Computed values

With DFT-PBE, we obtain for a freestanding sheet of Ga₄Te₃S an energy of mixing from GaS and GaTe as such sheets of 32.31 meV/atom.